DFT results

Task: estimate the r²SCAN result for Ga₂MgSiN₄ in I-42m, #121 (600 K).
Answer: κ_lat 36 W m⁻¹ K⁻¹, κ_L (isotopically pure) 37 W m⁻¹ K⁻¹, lattice thermal conductivity of a polycrystal with 100 nm grains 17 W m⁻¹ K⁻¹, lattice thermal diffusivity α_L 11 mm²/s, isochoric heat capacity per unit volume 3.34 MJ/(m³ K) and heat-capacity-weighted anharmonic linewidth-to-frequency ratio in percent 0.90

Task: estimate the HSE06 with spin–orbit coupling result for electrons in V₂Ca₂O₇ in C2/m, #12.
Answer: thermoelectric power (TEP) at 600 K with doping of 1e+18 per cubic centimetre -769 μV K⁻¹, thermoelectric power (TEP) at 600 K with doping of 1e+19 per cubic centimetre -570 μV K⁻¹, thermoelectric power (TEP) at 600 K with doping of 1e+20 per cubic centimetre -373 μV K⁻¹ and thermoelectric power (TEP) at 600 K with doping of 1e+21 per cubic centimetre -184 μV K⁻¹